Computed values

r2SCAN predicts that the (310) surface of spinel CdDy2S4 has a surface energy σ of 0.75 J/m2.

r2SCAN predicts that the (110) surface of hafnon (hafnium silicate) has a surface energy σ of 1.51 J/m2.

r2SCAN gives the (22-1) surface of monoclinic Ba3Nd4O9 in Cc, no. 9 a surface energy σ of 0.82 J/m2.

r2SCAN gives the (0001) surface of rhombohedral Mg3MoO6 in R3, no. 146 a surface energy σ of 0.97 J/m2.

r2SCAN gives the (101) surface of tetragonal Ba24O40Si7Ti in I-4m2, no. 119 a surface energy σ of 0.98 J/m2.

r2SCAN+rVV10 predicts that the (21-34) surface of rhombohedral InNaS2 in R-3m, no. 166 has a surface energy σ of 0.63 J/m2.

r2SCAN gives the (001) surface of tetragonal NdScSi in I4/mmm, no. 139 a surface energy σ of 0.77 J/m2.

r2SCAN gives the (110) surface of Rb2HgSiSe4 in I-42m a surface energy σ of 0.19 J/m2.